When H_i in the interfacial region of SiO$_{2}$ on Si(111) (2.5 Å into Si from interface 2, 2 Si bonds at q = +1, 1 Si bonds at q = -1) is calculated with HSE06 (remark: one site in one model; shallow levels aren't counted), the energetically favored charge state with E$_{F}$ at the VBM of silicon is 1 e and the charge state of lowest formation energy at the Si conduction band minimum is -1 e.